Simulation summary

B4N3P [P3m1] by PBEsol => resistivity ρ at 300 K 32.2 μΩ·cm
La2AsTe [P4/mmm] by PBEsol => c13 15.43 GPa, c33 172.8 GPa, c44 19.86 GPa, Voigt-Reuss-Hill Poisson ratio ν_VRH 0.275, longitudinal wave speed c_L in a polycrystal 4.207 km s⁻¹, shear sound speed (polycrystalline) 2.343 km s⁻¹
AlBAs2 [P-4m2], -1.6% [001] uniaxial strain by PET-OMat-S (machine-learned potential) => mean atomic volume 18.4 Å^3/atom
Al5Si [P-62m] by WC => electronic density of states near the Fermi level (within about 0.2 eV) 0.452 states/eV per atom
Y2HfTiN2O4 [C2] by r2SCANh+SOC => theoretical bandgap 3.23 eV
Fe9Ge [C2/m], pressurized to 5 GPa by PET-OMat-S (machine-learned potential) => softest optical mode frequency at q = 0 (negative if unstable) 137.7 cm⁻¹
Cs2SeSO5 [P1] by r2SCAN (remark: doubtful) => effective mass of electrons 3.11 m_e
SrCaNI [R-3m] by SCAN+rVV10 => effective mass of electrons 0.52 m_e